Computed values

centrosymmetric orthorhombic (Pbcn) HfO₂ with Mn dopants on 3.12% of the metal sites and dopant-compensating vacancies on 1.56% of the O sites, fully relaxed, single Hf₃₁MnO₆₃ SQS / HSE06 on r2SCAN+rVV10 geometries (remark: not checked against measurements) / calculated band gap (counting any defect levels): 3.2 eV
reaction of HF with Si(OH)₃–OSiH₃ (model compound for SiO₂) that cleaves the Si–O linkage in aqueous solution, with 2 extra explicit water molecules and 1 M etchant, via an associative route / PBE0-D3(BJ)/SMD//B3LYP-D4 (remark: this method missed its lab check; the change with temperature is unreliable) / log10 of the Eyring rate per bond in s⁻¹ (80 °C, 1 mol/L of etchant): 1.9
gas-phase reaction W(CO)5(PH3) → W(CO)4(PH3) + CO / a collision-limit estimate on PBE0-D3(BJ) (remark: not checked against measurements) / log10 of an upper bound on the high-pressure rate constant in s⁻¹ (200 °C): -3.5 / log10 of an upper bound on the high-pressure rate constant in s⁻¹ (300 °C): 0.4 / log10 of an upper bound on the high-pressure rate constant in s⁻¹ (400 °C): 3.1
the reaction AlF2I* → AlF2* + I* on Al-terminated γ-TiAl(110) / RPBE//rev-vdW-DF2 / activation barrier from the adsorbed reactant: 0.23 eV / energy of the transition state relative to the gas-phase reactant: -1.36 eV
tetragonal P42/nmc ZrO₂ with Pb substituting 9.38% of the cation sites and charge-compensating vacancies on 4.69% of the O sites, fully relaxed, single Zr₂₉Pb₃O₆₁ SQS / r2SCAN+rVV10 (remark: not checked against measurements; the tetragonal cell is distorted, and is tetragonal only on average) / shortest edge of the pseudocubic cell: 5.133 Å / middle edge of the pseudocubic cell: 5.135 Å / longest edge of the pseudocubic cell: 5.198 Å
wurtzite-structure ZnO with 33.3% of its cation sites occupied by Mg, ε = -3% (biaxial), (0001) film, Zn₃₂Mg₁₆O₄₈ SQS supercell, collective wurtzite-to-wurtzite inversion via the layered-hexagonal geometry / DFT-r2SCAN (remark: not checked against measurements) / switching barrier: 352.0 meV per formula unit / energy of the reversed state relative to the start, with the dopants left in place: -0.1 meV per formula unit
unpassivated, adsorbate-free Ge(001) surface, 2×1, reaction NH3(g) → NH2* + H* (dissociative adsorption) at neighbouring atoms of two dimers in one row (bare Ge and bare Ge), in-plane supercell area 2.56 nm² / r2SCAN+rVV10 / N-Ge distance at the transition state (a bond that the reaction forms): 1.95 Å / H-Ge distance at the transition state (a bond that the reaction forms): 1.71 Å / N-H distance at the transition state (a bond that the reaction breaks): 1.64 Å / lower bound on the transition state's imaginary frequency: 974 cm-1
amorphous InGaZnO_x (In/Ga/Zn molar ratio 4/1/1), O atom (bonded to 2 Ga and 1 Zn; 2.82 Å from the defect) at an O vacancy holding one H (charge -1; as H on metal; the missing O was bonded to 3 In and 1 Ga; nearest metals In at 2.2 Å, In at 2.2 Å, Ga at 2.6 Å, In at 2.9 Å and In at 3.0 Å) / LAK on r2SCAN geometries (remark: such values missed their lab check; a learned potential made the glass; metals trap two of the electrons, and in HSE06 such forms are almost never as stable as charge +1; includes a lasting rearrangement of the glass) / quadrupole coupling C_Q of ¹⁷O: 3.65 MHz
gas-phase reaction SiMe2(NMe2)2 → SiMe2(NMe2) + NMe2 / CCSD(T)//PBE0-D3(BJ) (remark: not checked against measurements) / bond dissociation enthalpy at 298 K: 402.9 kJ/mol
tetragonal (P42/nmc) HfO2 with Y on 6.25% of the cation sites, Gd on 6.25% of the cation sites and compensating vacancies on 3.12% of the O sites, stress-free, one quasi-random Hf28Y2Gd2O62 cell / r2SCAN+rVV10 (remark: the tetragonal cell is distorted, and is tetragonal only on average) / mean Bader charge of Y: 2.26 e / mean Bader charge of Hf: 2.73 e / mean Bader charge of Gd: 2.23 e / mean Bader charge of O: -1.38 e
organosilicate glass (SiCOH) with one methyl group to each Si (modelled as Si22C22O33H66), one He atom, at one cell's lowest site, centred 2.59 Å from the nearest atom of the undisturbed glass, closest contact He to H 2.67 Å / rev-vdW-DF2 on r2SCAN+rVV10 geometries (remark: not checked against measurements; the glass is a bond-switching model) / solution energy (from the free gas, negative if bound): -0.04 eV
gaseous HCl, name: hydrogen chloride / ωB97M-V//ωB97X-D3(BJ) / change in the cation's energy on relaxing from the neutral's geometry: -0.03 eV
PhSH adsorbed on β-Si3N4(0001) with 6.0 F and 6.0 NH per nm², 0.67 intact molecules per nm² / rev-vdW-DF2//r2SCAN+rVV10 (remark: not checked against measurements) / adsorption energy (negative if bound): -0.48 eV
clean W(110), reaction C6H13S* → C6H13* + S* at a full inhibitor layer of hexanethiol (bound by HexSH → C6H13S* + ½ H2; 6.1 per nm²), in-plane cell area 1.48 nm² / optB88-vdW//r2SCAN+rVV10 (remark: r2SCAN+rVV10 missed its lab check on layers' densities and losses; the products may lie far above their lowest places; the reference surface relaxed to a lower form) / reaction energy (to the adsorbed products): -0.08 eV
gas-phase reaction SiI3OCH3 → SiIOCH3 + I2 / ωB97M-V//PBE0-D3(BJ) (remark: this method missed its lab check on main-group barriers; the program warned about an electronic state) / activation enthalpy at 298 K (one step): 309.2 kJ/mol
tetragonal (P42/nmc) Hf0.5Zr0.5O2 with Y on 6.25% of the cation sites and compensating vacancies on 1.56% of the O sites, clamped to the polar phase's (001) plane at -1% biaxial strain, in its own lowest orientation, one quasi-random Hf15Zr15Y2O63 cell / DFT-PBEsol (remark: the same calculation in r2SCAN+rVV10 missed its lab check) / mean static permittivity (at fixed strain): 46.5 / static permittivity normal to the film (at fixed strain, with its fourfold axis in the film's plane): 60.3 / lowest principal static permittivity (at fixed strain): 21.4 / middle principal static permittivity (at fixed strain): 54.9 / highest principal static permittivity (at fixed strain): 63.2
ZrO2 in P42/nmc, tetragonal structure / RPBE / lattice constant a: 3.646 Å / lattice constant c: 5.373 Å [experimental value: a = 5.07, c = 5.16 Å (tetragonal, face-centred pseudo-fluorite cell)]
clean Ru(0001), full inhibitor layer of chlorotrimethylsilane (bound by SiMe3Cl → SiC3H8Cl* + ½ H2), 1.9 molecules per nm² in a 1.57 nm² surface cell / rev-vdW-DF2//r2SCAN+rVV10 (remark: r2SCAN+rVV10 missed its lab check on layers' densities and losses; a denser layer of further products may form; a molecule has in effect broken; another form might fill its gaps; other bonds change too) / reaction energy of putting back the most weakly held molecule: 0.66 eV
stack of MoSe2, MoSe2 and WSe2 (bottom to top) in AbA BcB CaC stacking, atomic planes listed from the bottom, A/B/C for anions, layers strained to share one in-plane unit cell / rev-vdW-DF2 (remark: not checked against measurements) / valence band maximum relative to the vacuum above: -5.250 eV / conduction band minimum relative to the vacuum above: -4.240 eV
t-phase HfO₂ (space group P42/nmc) with 3.12 cation% Sc and 3.12 cation% Ta, fully relaxed, single Hf₃₀ScTaO₆₄ SQS / r2SCAN+rVV10 (remark: this method missed its lab check; the cell is held, and may deform if free; linear only in small fields; functionals disagree widely) / mean static permittivity (at fixed strain): 86.1 / lowest principal static permittivity (at fixed strain): 17.5 / middle principal static permittivity (at fixed strain): 107.3 / highest principal static permittivity (at fixed strain): 133.6
a free-standing (100) film of 7 cation layers cut from anatase (I41/amd) TiO2, bare / r2SCAN+rVV10 (remark: not checked against measurements) / mean bond length of O bound to 2 cations (at the surface): 1.83 Å / mean Bader charge of O bound to 2 cations (at the surface): -1.03 e / mean bond length of O bound to 3 cations (at the surface): 2.00 Å / mean Bader charge of O bound to 3 cations (at the surface): -1.25 e
aqueous conversion of [ZrCl3(OH)2(H2O)]⁻ (octahedral, singlet) to [ZrCl3(OH)2(H2O)2]⁻ (pentagonal bipyramidal, singlet), water gained or lost referenced to the liquid / ωB97M-V/SMD//B3LYP-D4 with no outer waters (remark: not checked against measurements) / standard Gibbs energy change at 25 °C: 38.2 kJ/mol
β-Ga₂O₃, point defect Cr_Ga, charge +2, spin 1/2, on the Ga site with 4 O at a mean 1.84 Å, about Cs symmetry, nucleus: Cr with 4 O at 1.67 to 1.71 Å, part of the defect and with the most spin / r2SCAN on HSE06 geometries / net spin on the atom (in its Voronoi cell): 0.982 electrons
gaseous RhMeF2⁻, doublet, anion of: difluoro(methyl)rhodium / ωB97X-D3(BJ) / Hirshfeld charge on the Rh atom: 0.17 e / Hirshfeld charge on the methyl ligand: -0.27 e / Hirshfeld charge on each F atom: -0.45 e / Hirshfeld spin population on the Rh atom: 0.92 / Hirshfeld spin population on the methyl ligand: -0.03 / Hirshfeld spin population on each F atom: 0.05